Calculated properties

The (110) face of ScRu3C (scandium ruthenium carbide) (#221) was studied in r2SCAN, where its E_surf equals 2.67 J m⁻².
Within r2SCAN+rVV10, the (0001) face of BaCd2P2 (barium cadmium phosphide) (#164) is found to have an E_surf of 0.71 J m⁻².
The (310) surface of LiPr2Ni2 (P4/mbm) (no spin) was studied in r2SCAN, where its E_surf equals 0.95 J m⁻².
Within r2SCAN, the (101) face of PdCd intermetallic (#123) is found to have an E_surf of 1.09 J m⁻².